1. monoclinic Lu₂WO₆(001) grown on tetragonal Cu₂HgGeS₄(110): r2SCAN+rVV10 work of separation W_sep 0.69 J/m²
2. C₆H₆AgBF₄N₄ in Pc, n-type carriers: r2SCAN with spin–orbit coupling highest power factor normalised by the relaxation time at 600 K 19 ×10¹⁰ W/(m K² s)
3. ThHg₂Cs₂S₅ in P2/c: r2SCAN+rVV10 absolute value of the nuclear quadrupole coupling constant of mercury 501 MHz, maximum mercury nuclear quadrupole resonance (NQR) frequency 252 MHz
4. rhombohedral LaAlO3 in R-3c, N on O's site next to a vacancy of O: HSE06 metastable (+4/+3) thermodynamic transition level above the valence band edge 0.87 eV, metastable (+4/+3) thermodynamic transition level below the conduction band edge 4.59 eV
5. Au₂Ca₃Si₃ in Cmcm, 197Au Mössbauer spectroscopy: r2SCAN quadrupole splitting ΔEQ of Au 5.40 mm/s, EFG tensor eigenvalue Vzz for Au 50.8 ×10²¹ V/m², EFG asymmetry parameter η at the Au site 0.09
6. Zn₅Ag₂Ir in I4/mmm: r2SCAN EFG tensor eigenvalue Vzz for Ir -5.13 ×10²¹ V/m², EFG asymmetry parameter η at the Ir site 0.00, absolute value of the nuclear quadrupole coupling constant of iridium 101 MHz, maximum iridium nuclear quadrupole resonance (NQR) frequency 50.6 MHz
7. Mg₃CaSiN₄ in I4₁/a, calcium-on-magnesium antisite, Wyckoff site 16f, x = 0.01, y = 0.38, z = 0.32, optimal growth conditions for forming this defect: r2SCAN with HSE06 band edges charge-state +1 formation energy (EF at the VB maximum) 0.19 eV, charge-state 0 formation energy (EF at the VB maximum) 0.64 eV
8. AuPt₄La₅ in Immm: r2SCAN EFG tensor eigenvalue Vzz for Au 7.40 ×10²¹ V/m², EFG asymmetry parameter η at the Au site 0.18, absolute value of the nuclear quadrupole coupling constant of gold 97.9 MHz, maximum gold nuclear quadrupole resonance (NQR) frequency 49.2 MHz